According to vdW-DF2, hexafluorobutadiene adsorbed on bare NiSi(010), in the setting Pnma, whose b is the shortest axis (intact molecule, surface coverage 0.89 nm^-2) (remark: the thin slab distorts; the surface is metastable, as it has a lower form; at best metastable, as a reacted form is lower in r2SCAN+rVV10) has a shortest adsorbate–surface C–Si distance of 2.00 angstrom. At the rev-vdW-DF2 level, CHC_ad on the mixed Co–Si termination of CoSi(100) already covered by Si adatoms at an areal density of 16.2 nm⁻² (simulation cell of 1.17 nm² in the surface plane) (remark: the surface itself rearranges; the layer rearranges into a lower form than its reference; the layer is metastable) shows a shortest C-Si distance (adsorbate C, surface Si) of 1.81 angstrom, a shortest C-Co distance (adsorbate C, surface Co) of 2.31 angstrom, a d_C–C of the adsorbed species of 1.51 angstrom and a C–H bond length in the adsorbate of 1.10 angstrom. At the rev-vdW-DF2 level, COH on Si-terminated NiSi₂(111) shows a shortest C-Si distance (adsorbate C, surface Si) of 1.93 angstrom, a shortest C-Ni distance (adsorbate C, surface Ni) of 2.18 angstrom, a C–O bond length in the adsorbate of 1.37 angstrom and an O–H bond length in the adsorbate of 0.98 angstrom. At the rev-vdW-DF2 level, CHNCH adsorbed on Si-terminated CoSi2(111) shows a shortest C-Si distance (adsorbate C, surface Si) of 1.91 angstrom, a shortest C-Co distance (adsorbate C, surface Co) of 2.10 angstrom, a C–H bond length in the adsorbate of 1.10 angstrom and a max. C-N bond length (adsorbate) of 1.37 angstrom. At the rev-vdW-DF2 level, CHCHCCCHCH/IrSi(011), Si-terminated, axes b < a < c shows a shortest C-Si distance (adsorbate C, surface Si) of 1.86 angstrom, a shortest C-Ir distance (adsorbate C, surface Ir) of 2.06 angstrom and a longest intra-adsorbate C-C bond length of 1.49 angstrom. At the rev-vdW-DF2 level, CH₂C on Si-terminated Mo₅Si₃(110) shows a shortest C-Si distance (adsorbate C, surface Si) of 1.86 angstrom, a shortest C-Mo distance (adsorbate C, surface Mo) of 2.28 angstrom, a d_C–C of the adsorbed species of 1.41 angstrom and a C–H bond length in the adsorbate of 1.09 angstrom. According to rev-vdW-DF2, atomic C surface species on the Si-terminated (10-12) face of TaSi₂ (remark: the surface itself rearranges) has a shortest C-Si distance (adsorbate C, surface Si) of 1.83 angstrom and a shortest C-Ta distance (adsorbate C, surface Ta) of 2.02 angstrom. According to rev-vdW-DF2, CH₃CHCHC* on Si-terminated TiSi(210) (cell axes b < c < a) has a shortest C-Si distance (adsorbate C, surface Si) of 1.90 angstrom, a shortest C-Ti distance (adsorbate C, surface Ti) of 2.07 angstrom, a longest intra-adsorbate C-C bond length of 1.50 angstrom and a C–H bond length in the adsorbate of 1.10 angstrom. According to rev-vdW-DF2, CH₃NC on the Si-terminated (021) facet of TiSi₂ in the C49 structure (axis convention a < c < b) has a shortest C-Si distance (adsorbate C, surface Si) of 1.91 angstrom, a shortest C-Ti distance (adsorbate C, surface Ti) of 2.15 angstrom, a shortest N-Si distance (adsorbate N, surface Si) of 1.89 angstrom, a shortest N-Ti distance (adsorbate N, surface Ti) of 2.19 angstrom, a max. C-N bond length (adsorbate) of 1.48 angstrom and a C–H bond length in the adsorbate of 1.10 angstrom. According to rev-vdW-DF2, CH3C(CH3)CH3 adsorbed on Ru/Si-terminated CsCl-type RuSi(110) has a shortest C-Si distance (adsorbate C, surface Si) of 1.98 angstrom and a d_C–C of the adsorbed species of 1.53 angstrom. At the rev-vdW-DF2 level, CH3C adsorbed on Mo/Si-terminated tetragonal MoSi2(110) shows a shortest C-Si distance (adsorbate C, surface Si) of 1.86 angstrom, a shortest C-Mo distance (adsorbate C, surface Mo) of 2.57 angstrom, a d_C–C of the adsorbed species of 1.51 angstrom and a C–H bond length in the adsorbate of 1.10 angstrom. According to rev-vdW-DF2, CHOH on Si-terminated Mo₃Si(110) has a shortest C-Si distance (adsorbate C, surface Si) of 1.90 angstrom, a shortest C-Mo distance (adsorbate C, surface Mo) of 2.18 angstrom, a shortest O-Mo distance (adsorbate O, surface Mo) of 2.25 angstrom, a C–H bond length in the adsorbate of 1.10 angstrom, a C–O bond length in the adsorbate of 1.50 angstrom and an O–H bond length in the adsorbate of 0.98 angstrom. According to rev-vdW-DF2, CHCHC* on Si-terminated HfSi(210) (cell axes b < c < a) has a shortest C-Si distance (adsorbate C, surface Si) of 1.92 angstrom, a shortest C-Hf distance (adsorbate C, surface Hf) of 2.15 angstrom, a longest intra-adsorbate C-C bond length of 1.45 angstrom and a max. C-H bond length (adsorbate) of 1.11 angstrom. According to r2SCAN+rVV10, AlMe3 adsorbed on dried amorphous SiO2, with strained, exposed Si and 1.4 free OH per nm² (intact molecule, surface coverage 0.69 nm^-2) (remark: partly dissociated, with a bond stretched by over 18%; one small patch, and a learned potential made the glass; the surface is metastable, as it has a lower form; at best metastable, as a reacted form is lower in r2SCAN+rVV10) has a shortest adsorbate–surface C–Si distance of 1.91 angstrom, a shortest adsorbate–surface Al–O distance of 1.83 angstrom and a largest adsorption-induced change in Al-C bond length of 0.421 angstrom. According to r2SCAN+rVV10, benzotriazole adsorbed on bare Si(100), with buckled dimers (p(2×2)) (intact molecule, surface coverage 0.85 nm^-2) has a shortest adsorbate–surface C–Si distance of 1.97 angstrom, a shortest adsorbate–surface N–Si distance of 1.90 angstrom, a maximum change in C–C bond length upon adsorption of 0.192 angstrom, a maximum change in N–N bond length upon adsorption of 0.036 angstrom and a largest adsorption-induced change in C-H bond length of 0.017 angstrom. At the rev-vdW-DF2 level, atomic C adsorbed on Si-terminated ZrSi2(021) (axes c < a < b) shows a shortest C-Si distance (adsorbate C, surface Si) of 1.79 angstrom and a shortest C-Zr distance (adsorbate C, surface Zr) of 2.35 angstrom. At the rev-vdW-DF2 level, CH₃C(C)O adsorbed on Si-terminated MnP-type RhSi(011) (axes b < a < c) shows a shortest C-Si distance (adsorbate C, surface Si) of 1.77 angstrom, a shortest C-Rh distance (adsorbate C, surface Rh) of 2.15 angstrom, a shortest O-Si distance (adsorbate O, surface Si) of 1.74 angstrom, a longest intra-adsorbate C-C bond length of 1.49 angstrom, a max. C-H bond length (adsorbate) of 1.10 angstrom and a C–O bond length in the adsorbate of 1.35 angstrom. According to rev-vdW-DF2, SiH₂CH₂CHCH₂/PtSi(011), Si-terminated, axes b < a < c has a shortest C-Si distance (adsorbate C, surface Si) of 1.95 angstrom, a shortest Si-Pt distance (adsorbate Si, surface Pt) of 2.45 angstrom, a longest intra-adsorbate C-C bond length of 1.57 angstrom, a C–Si bond length in the adsorbate of 1.92 angstrom and a max. Si-H bond length (adsorbate) of 1.51 angstrom. According to rev-vdW-DF2, CHNH₂ adsorbed on Si-terminated t-WSi₂(112) (remark: the surface itself rearranges) has a shortest C-Si distance (adsorbate C, surface Si) of 1.96 angstrom, a C–H bond length in the adsorbate of 1.10 angstrom, a C–N bond length in the adsorbate of 1.42 angstrom and a N–H bond length in the adsorbate of 1.02 angstrom.